Computed values

compound	system	theory	remark	result
C at a (10-11)[1-210] STGB in hcp Ru	interstitial, 7.6 solute atoms/nm²	r²SCAN	the solute changed the boundary's structure	closest C-Ru approach 1.93 angstrom; Bader partial charge on the C solute -0.74 e; increase in normal expansion over the pure, solute-free grain boundary 0.40 angstrom
CsCl-type RuAl Σ5(310)[001] STGB decorated with C interstitials	segregant areal density 3.55 nm^-2	r²SCAN	the solute changed the boundary's structure	closest C-Ru approach 1.97 angstrom; closest C-Al approach 2.29 angstrom; increase in normal expansion over the pure, solute-free grain boundary 0.18 angstrom